Task: estimate the r²SCAN result for ordered In1.5Al0.5F3 (space group No. 58).
Answer: mass per unit volume 4.72 g/cc, energy relative to competing phases 40 meV atom⁻¹ and atomisation energy per atom 4.24 eV per atom

Q: What does r²SCAN+rVV10 give for RuOsGe3 (ruthenium osmium germanide) (space group No. 116)?
A: The frequency of the softest optical mode at the Brillouin-zone center is -18 cm^-1 and the maximum phonon frequency ω_max at Γ (with NAC) is 354 cm^-1.